Calculated properties

AlGaS₄Sr (P4/nbm), at 300 kelvin | DFT-r2SCAN | lattice contribution to the thermal conductivity 3.9 W/m·K | phonon thermal conductivity of the isotopically pure crystal 3.9 W/m·K | lattice thermal conductivity of a polycrystal with 100 nm grains 2.9 W/m·K | lattice heat diffusivity 2.5 mm²/s | CV 1.54 MJ/(m³ K) | heat-capacity-weighted phonon–phonon linewidth in per cent of frequency 1.8